First-principles data

Within r²SCAN, Na2TiSi4O11 (I4, tetragonal) is found to have a static dielectric constant of 6.8.
When LiZnP (F-43m) is measured, the band gap is 2.04 eV (direct). Within HSE, Nowotny–Juza LiZnP is found to have a calculated energy gap of 1.88 eV.